First-principles data

LDA run on AgAl2B6 (space group P6/mmm) finished: DOS within ~0.2 eV of EF = 0.196 states/eV per atom
vdW-DF-cx run on hexagonal La2InCuSi2 (space group P-6m2, no. 187), constrained to the La2AgCuSi2 lattice finished: DOS within ~0.2 eV of EF = 0.690 states/eV per atom
LDA (VWN) run on BaMgAlSn2 (space group I-4m2) finished: DOS within ~0.2 eV of EF = 0.410 states/eV per atom
MS0 run on RhPtZnGa (space group Pmmm) finished: DOS within ~0.2 eV of EF = 0.252 states/eV per atom
GGA-PBEsol run on rhombohedral CuSnAsTe (space group R3m, no. 160) finished: DOS within ~0.2 eV of EF = 0.209 states/eV per atom, Fermi-surface average of vF = 4.805 10⁵ m/s, polycrystalline shear modulus in the Voigt-Reuss-Hill approximation = 19.27 GPa, VRH-averaged elastic modulus E = 52.08 GPa, elastic stiffness c11 = 86.23 GPa, elastic stiffness c12 = 51.92 GPa
r²SCAN run on tetragonal LaZn3Ge (space group I4mm, no. 107) finished: DOS within ~0.2 eV of EF = 0.236 states/eV per atom
rVV10 run on hexagonal NbWS2Te2 (space group P-6m2, no. 187) finished: DOS within ~0.2 eV of EF = 0.894 states/eV per atom, polycrystalline shear modulus in the Voigt-Reuss-Hill approximation = 24.42 GPa, VRH-averaged elastic modulus E = 62.19 GPa, elastic stiffness c11 = 122.9 GPa, elastic stiffness c12 = 40.97 GPa, elastic stiffness c13 = 17.82 GPa
HSE run on orthorhombic HfNb2CN2 (space group Immm, no. 71) finished: DOS within ~0.2 eV of EF = 0.271 states/eV per atom